Calculated properties

r2SCAN meta-GGA gives NiP₄Si₃ (I4̄2m) an energy released on O₂ uptake of 8.75 eV per molecule and an O₂ mass uptake (step 1) of 24.0 %.
r2SCAN meta-GGA gives 1T-CS₂Ta₂ (P3̄m1) a computed E_gap of 0.00 eV.
r2SCAN+D4 gives CNOS (C2/c) an atomic volume of 16.2 Å^3/atom.
r2SCAN+U predicts that Fe₂MoO₄ (I4₁/a) has an atomic volume of 11.6 Å^3/atom.
HSE06 hybrid DFT gives AlCa₃N₃ (C2/m) a computed Eg^dir of 3.10 eV.
r2SCAN meta-GGA predicts that CaVN2 (P21/m) has a ΔHf of -1.31 eV/atom.
r2SCAN+rVV10 gives BeC₂N₂O₂ (P4̄m2) a magnetization M of 0.00 μB per atom.
r2SCAN+rVV10 gives S₃Ta₂ (P3̄1m) a lowest plasma frequency ωp along any direction of 1.47 eV, a maximum directional plasma frequency ωp,max of 2.72 eV, a √⟨v_F²⟩ of 4.00 10⁵ m/s, a product of bulk resistivity and electron mean free path of 35.5 10⁻¹⁶ Ω m², a resistivity–mean free path product along the most favorable axis of 27.0 10⁻¹⁶ Ω m² and a resistivity scaling figure of merit ρ0 × λ (worst axis) of 94.8 10⁻¹⁶ Ω m².
r2SCAN meta-GGA gives O₆OsScSr₂ (P1̄) an atomic volume of 12.8 Å^3/atom.
r2SCAN meta-GGA gives EuF₂ (P6₃/mmc) a computed Eg^dir of 0.68 eV.
a fit to the RPA's screening (on r2SCAN's bands) gives BiLiTe₂ (R3̄m) a range-separation parameter of 1.14 Å⁻¹.
r2SCAN meta-GGA gives FeH₅Na₂ (Cm) a ΔHf of -0.13 eV/atom.
r2SCAN meta-GGA gives LuNTa (P4/nmm) a ΔHf of -1.25 eV/atom.
DFT (PBE) gives Co₃GaS₂Sn (R3m) an atomic volume of 14.9 Å^3/atom.
r2SCAN meta-GGA gives CrHO₄Si (Pm) a bulk modulus of 210 GPa.
r2SCAN meta-GGA predicts that MgMnN₂ (I4̄2d) has a maximum magnetic moment on an individual atom of 2.28 μB, a μ_0M_s of 0.00 T, a modulus of the electron spin polarization P(EF) of 0.0 % and a min(E_non-FM) − EFM of -13.3 meV per magnetic atom.
r2SCAN+rVV10 gives Ag₂Se₃Zr (C2/m) a crystal density of 6.80 g/cm3, a signed distance to the hull of all other phases (positive above) of 81 meV/atom and an energy of cohesion of 4.17 eV/atom.
HSEsol gives Cs2AgBr4 (Cmmm) (no spin) an atomic volume of 36.5 Å^3/atom.
r2SCAN meta-GGA gives BLiO₂ (P4₁2₁2) a bulk modulus of 166 GPa.
HSE06 hybrid DFT predicts that OSSrZn (P6₃mc) has a computed Eg^dir of 3.82 eV.
r2SCAN meta-GGA gives AlC₂LiN₄ (Pmma) an atomic volume of 9.8 Å^3/atom.
r2SCAN meta-GGA gives Mo₂O₈RbSc (P3̄m1) a magnetization M of 0.00 μB per atom.
r2SCAN meta-GGA gives Co₂F₉K₃ (P3̄m1) a computed Eg^dir of 1.06 eV.
r2SCAN meta-GGA gives Ga₂GePt₄Zn (P1) a magnetization M of 0.00 μB per atom.